DFT results

HfZr4C4 [#87], (001) face
functional: r²SCAN
γ_surf: 1.73 J/m2

Cu2SnTe3 [Imm2], (100) surface
functional: r2SCAN+rVV10
γ_surf: 0.49 J/m2

CsTlO [C2/m], (310) surface
functional: r²SCAN
γ_surf: 0.21 J/m2

FeCd11As24 [C222], (001) surface
functional: r2SCAN+rVV10
remark: may be polar
γ_surf: 0.71 J/m2

Ag4Cu4Al8Te15Se [P1], (012) surface
functional: r²SCAN
γ_surf: 0.36 J/m2

Tb2Ni2Zn [#71], (001) face, treated as non-magnetic
functional: PBEsol
γ_surf: 1.31 J/m2

BaRuGa3 [#221], (210) face
functional: PBEsol
γ_surf: 1.20 J/m2

cubic Sr2MgWO6, (210) face
functional: r²SCAN
γ_surf: 1.32 J/m2

Be2Ge2AsP3 [#5], (001) face
functional: r2SCAN+rVV10
γ_surf: 1.26 J/m2

NaSr2Ta3O9 [#164], (11-22) face
functional: r²SCAN
γ_surf: 1.32 J/m2

Na6MgTi3Si2O8(PO4)4 [P1], (110) surface
functional: r2SCAN+rVV10
remark: may be polar
γ_surf: 0.95 J/m2

Sr16SnSi7O32 [#1], (111) face
functional: r²SCAN
γ_surf: 0.90 J/m2

PtICl [#2], (-211) face
functional: r2SCAN+rVV10
γ_surf: 0.18 J/m2

Fe5(PO4)4 [#2], (01-1) face
functional: r²SCAN
γ_surf: 0.79 J/m2

Cs2WSe4 [Pnma], (010) surface
functional: r2SCAN+rVV10
γ_surf: 0.24 J/m2

K4SrU3O12 [#229], (310) face
functional: r²SCAN
remark: may be polar
γ_surf: 0.89 J/m2

CaAgGe [#189], (20-21) face
functional: r²SCAN
γ_surf: 0.90 J/m2

PdGa15Ge4Sb8Te4 [Cm], (310) surface
functional: r2SCAN+rVV10
γ_surf: 0.77 J/m2

BaTa2O6 [Pmma], (201) surface
functional: r²SCAN
remark: may be polar
γ_surf: 1.14 J/m2

orthorhombic ZnSb, (010) face
functional: r²SCAN
γ_surf: 0.42 J/m2

Cu2InAlS4 [#82], (110) face
functional: r2SCAN+rVV10
γ_surf: 0.73 J/m2

Ca32Ti7TaN32 [#1], (011) face
functional: r²SCAN
γ_surf: 1.03 J/m2

ZnAlSbTe [#25], (102) face
functional: r²SCAN
remark: may be polar
γ_surf: 0.56 J/m2

Ga3Mo(NO2)4(NO3)16 [#1], (100) face
functional: r2SCAN+rVV10
remark: perhaps lowered by a distortion
γ_surf: 0.18 J/m2

Sc2Ir5BeB2 [#127], (310) face
functional: r²SCAN
γ_surf: 2.64 J/m2

Ca6Sn2O [#225], (110) face
functional: r²SCAN
γ_surf: 0.72 J/m2

YTi4N5 [Immm], (105) surface
functional: r²SCAN
γ_surf: 1.15 J/m2

MgZn2-type ZrTc2, (10-10) face
functional: PBEsol
γ_surf: 2.66 J/m2

V2Cr2C3 [C2/m], (201) surface, no spin
functional: PBEsol
γ_surf: 2.53 J/m2

ScPtCd [#189], (20-21) face
functional: r²SCAN
γ_surf: 1.17 J/m2

Zr4Zn3 [#191], (10-12) face
functional: r²SCAN
γ_surf: 1.68 J/m2

Tb11Ni4In9 [#65], (010) face, treated as non-magnetic
functional: r²SCAN
γ_surf: 1.25 J/m2